With r2SCAN+rVV10, we obtain for Sr2ThS4 [Pbam] an E(VB) − E(VB−1) of 0.00 eV.
With r²SCAN, we obtain for Sr₂CaAu₆ [P6/mmm, no. 191] a ρλ along the worst axis of 26.9 ×10⁻¹⁶ Ω m².